Calculations on PdGa2O5 (space group R-3m) with DFT-r2SCAN yield a density of 5.97 g/cm3, a decomposition energy ΔEd (compound minus competing phases) of 126 meV atom⁻¹ and a cohesive energy of 4.34 eV/atom. Calculations on AlZr2Se6 (space group P-1) with r2SCAN+rVV10 yield a density of 5.01 g/cm3, a decomposition energy ΔEd (compound minus competing phases) of 34 meV atom⁻¹, a cohesive energy of 4.85 eV/atom and a D(EF) of 0.09 per eV per atom. Calculations on NbPdS3 (space group Pmc21) with r2SCAN+rVV10 yield a density of 5.16 g/cm3, a decomposition energy ΔEd (compound minus competing phases) of 42 meV atom⁻¹ and a cohesive energy of 4.98 eV/atom. With DFT-r2SCAN, we obtain for Nb4B (space group Pmmm) a density of 8.27 g/cm3, a decomposition energy ΔEd (compound minus competing phases) of 64 meV atom⁻¹, a cohesive energy of 6.68 eV/atom and a D(EF) of 0.93 per eV per atom. With DFT-r2SCAN, we obtain for Nb3Cr2In (space group Pmma) a density of 8.18 g/cm3, a decomposition energy ΔEd (compound minus competing phases) of 94 meV atom⁻¹, a cohesive energy of 4.74 eV/atom and a D(EF) of 0.59 per eV per atom. Calculations on HBO2 (space group Pca21) with DFT-r2SCAN yield a density of 2.63 g/cm3, a decomposition energy ΔEd (compound minus competing phases) of 51 meV atom⁻¹ and a cohesive energy of 5.51 eV/atom. Experiment gives HBO2 (cubic, P-43n) a density of 2.486 g/cm³ (298 K). Calculations on KOsO3 (space group R-3) with DFT-r2SCAN yield a density of 6.21 g/cm3, a decomposition energy ΔEd (compound minus competing phases) of 74 meV atom⁻¹ and a cohesive energy of 4.90 eV/atom. Calculations on Th3IrO4H5 (space group P4/mbm) with r2SCAN+rVV10 yield a density of 10.83 g/cm3, a decomposition energy ΔEd (compound minus competing phases) of 16 meV atom⁻¹ and a cohesive energy of 6.03 eV/atom. With DFT-r2SCAN, we obtain for FeGa (space group P4/mmm) a density of 7.99 g/cm3, a decomposition energy ΔEd (compound minus competing phases) of 89 meV atom⁻¹, a cohesive energy of 3.78 eV/atom and a D(EF) of 0.37 per eV per atom. With DFT-r2SCAN, we obtain for TaVGe2 (space group Cmcm) a density of 9.91 g/cm3, a decomposition energy ΔEd (compound minus competing phases) of 222 meV atom⁻¹, a cohesive energy of 5.23 eV/atom and a D(EF) of 0.42 per eV per atom. Calculations on CoSnNbO6 (space group P21212) with r2SCAN+U+rVV10 yield a density of 6.37 g/cm3 and a decomposition energy ΔEd (compound minus competing phases) of 19 meV atom⁻¹. With r2SCAN+rVV10, we obtain for Mo3CoP4 (space group P-6m2) a density of 7.16 g/cm3, a decomposition energy ΔEd (compound minus competing phases) of 49 meV atom⁻¹, a cohesive energy of 5.28 eV/atom and a D(EF) of 0.30 per eV per atom.